Simulation summary

Ba₆RhAg intermetallic (R3̄) | DFT-r2SCAN | d ln M/d ln V: -0.21 | bulk modulus (K): 12.1 GPa
Gd₂Ge₂O₇ (P1) | DFT-r2SCAN | d ln M/d ln V: 0.01 | bulk modulus (K): 119 GPa
vanadium telluride (V₅Te₈) (P3̄m1) | r2SCAN+rVV10 | d ln M/d ln V: 0.52 | bulk modulus (K): 49.8 GPa
Fe5Ni3 (Fmmm) | DFT-r2SCAN | d ln M/d ln V: 0.56 | bulk modulus (K): 182 GPa